| crystal | space group | system | functional | remark | substitutional energy [eV] |
|---|---|---|---|---|---|
| Sr₂Pt₃Al₄Ge (strontium platinum aluminum germanide) | P-4m2 | Pb_Ge, site fraction 1/4 | r²SCAN+SOC | doubtful: it includes the strain energy of another functional's geometry | 0.81 |
| Y3Ru2Au | P4/mmm | Cu substituting for Au, 1 in 4 | HSE | doubtful: it includes the strain energy of another functional's geometry | 1.21 |
| NaBa2Ta3O9 | P-3m1 | S substituting for O (4-fold site), 1 in 18 | SevenNet-l3i5 (machine-learned potential) | - | 3.52 |
| HfZr₆C₂N₅ | Imm2 | O_C (next to 2 Hf and 4 Zr), site fraction 1/4 | HSE | doubtful: it includes the strain energy of another functional's geometry | -2.76 |
| Sc₄PdGa₃ intermetallic | Pmm2 | Hf_Sc (next to 7 Ga), site fraction 1/16 | vdW-DF2 | doubtful: it includes the strain energy of another functional's geometry | 0.57 |
| Th₅Pb₄ intermetallic | P6₃/mcm | Cd_Pb (8-fold site), site fraction 1/16 | SCAN+rVV10 | doubtful: it includes the strain energy of another functional's geometry | 0.91 |
| Pb₄Sn₂S₃Se₃ | P1 | Bi_Sn (next to 2 S and 4 Se), site fraction 1/4 | HSE | doubtful: it includes the strain energy of another functional's geometry | 0.62 |
| Heusler TiCo2Al | Fm-3m | Pt substituting for Ti, 1 in 8 | GGA-PBEsol | - | 1.51 |
| In₂GaAlAs₄ (indium gallium aluminum arsenide) | P3m1 | Ge_In (site 1 of 2), site fraction 1/8 | r²SCAN | - | 1.28 |
| Ti₃NbN₄ (titanium niobium nitride) | Pm-3m | Fe_Ti, site fraction 1/12 | mBEEF | doubtful: it includes the strain energy of another functional's geometry | 3.36 |
| SnNb2O6 | C2/c | Ta substituting for Nb, 1 in 8 | PET-MAD-S 1.6 (machine-learned potential) | - | -0.72 |
| ZrSn₃Se₈ (zirconium tin selenide) | P2/m | In_Sn (site 1 of 2), site fraction 1/9 | PET-MAD-S 1.6 (machine-learned potential) | doubtful: it includes the strain energy of another functional's geometry | 0.09 |
| Cd₆S₅Se | Pmmm | I_S (site 3 of 3), site fraction 1/20 | HSE | - | 0.69 |
| LaPd₂Al₃ intermetallic | P6/mmm | Li_Pd, site fraction 1/12 | r²SCAN | - | 1.32 |
| TiNb₃C₂N₂ | R3m | Se_C (next to 3 Nb and 3 Ti), site fraction 1/8 | r²SCAN+D3(BJ) | doubtful | 2.62 |
| Sn₄GeSi₇ | P1 | Ga_Sn (site 2 of 4), site fraction 1/12 | DFT-LDA | doubtful: it includes the strain energy of another functional's geometry | -0.29 |
| chalcopyrite cadmium germanium diarsenide | - | Zn_Cd, site fraction 1/10 | MACE-MPA-0 (machine-learned potential) | - | -0.17 |
| VCrB₂ (vanadium chromium boride) | Amm2 | Ti_V, site fraction 1/7 | PET-OMat-S (machine-learned potential) | - | -0.09 |
| thortveitite-type scandium pyrosilicate | - | Ru_Si, site fraction 1/8 | HSE | - | 7.22 |
| Zr₂AuB₂ (zirconium gold boride) | Cmmm | Hf_Zr, site fraction 1/12 | r²SCAN+D3(BJ)-ATM | - | 0.07 |
| Ga₂Al₃N₄P | I-4m2 | Si_N (next to 4 Al), site fraction 1/20 | GGA-PBEsol | - | 6.20 |
| MgHgZnSe₃ (magnesium mercury zinc selenide) | P3m1 | Tl_Hg, site fraction 1/4 | r²SCAN+D3(BJ)-ATM | - | 0.53 |
| Ti₂WMoC₃ (titanium tungsten molybdenum carbide) | P1 | Ta_Mo, site fraction 1/4 | r²SCAN+SOC | doubtful: it includes the strain energy of another functional's geometry | -0.77 |
| Zr₃NbSi₄C₈ | Pm | P_C (site 1 of 8), site fraction 1/16 | SevenNet-0 (machine-learned potential) | - | 0.41 |